DFT results

Compound	Space group	Theory	Volume [Å³/atom]
tetragonal Pd$_4$MgSb$_2$	No. 123	r2SCAN	18.2
tetragonal ScCeSb	No. 139	r2SCAN+rVV10	27.9